{"formula": "otherwise H-terminated Si(001)-(2×1)", "case": "reaction SiH3CH3(g) → SiH3* + CH3* (dissociative adsorption) at the two atoms of one dimer (bare Si and bare Si), slab model with a 2.36 nm² lateral cell", "xc": "r²SCAN+rVV10", "ZPE shift of the forward reaction barrier, from the adsorbed state [eV]": -0.03, "ZPE(TS) − ZPE(separated reactants) [eV]": -0.01, "zero-point vibrational energy (ZPVE) correction to the adsorption energy of the reactant before it reacts [eV]": 0.03, "ΔZPE of reaction (separated reactants → product) [eV]": 0.03}
{"formula": "α-cristobalite SiO2(101) with 2.4 OSiMe3 and 2.4 OH per nm²", "case": "reaction O-H* + HfCl4 → O-HfCl3* + HCl (first ligand exchange), slab model with a 1.63 nm² lateral cell", "xc": "r²SCAN+rVV10", "ZPE shift of the forward reaction barrier, from the adsorbed state [eV]": -0.14, "ZPE(TS) − ZPE(separated reactants) [eV]": -0.10, "zero-point vibrational energy (ZPVE) correction to the adsorption energy of the reactant before it reacts [eV]": 0.04, "ZPE(separated products) − ZPE(separated reactants) [eV]": -0.11}
{"formula": "H-terminated Si0.5Ge0.5(001)-(2×1) apart from the reaction site, pseudomorphically strained to Si (−2.0%)", "case": "reaction SiH2Cl2(g) → SiH2Cl* + Cl* (dissociative adsorption) at the two atoms of one dimer (bare Ge and bare Ge), slab model with a 2.36 nm² lateral cell", "xc": "r²SCAN+rVV10", "remark": "one random arrangement of the alloy", "ZPE shift of the forward reaction barrier, from the adsorbed state [eV]": -0.02, "ZPE(TS) − ZPE(separated reactants) [eV]": -0.01, "zero-point vibrational energy (ZPVE) correction to the adsorption energy of the reactant before it reacts [eV]": 0.01, "ΔZPE of reaction (separated reactants → product) [eV]": 0.01}